Computed values

PET-OMat-S (machine-learned potential) predicts that ZrNb$_4$C$_2$N$_3$ (space group P$\bar{6}$m2) has a volume of 11.7 Å³/atom. PET-MAD-S 1.6 (machine-learned potential) predicts that AuAgCl$_2$ (space group R$\bar{3}$m) has a volume of 21.2 Å³/atom.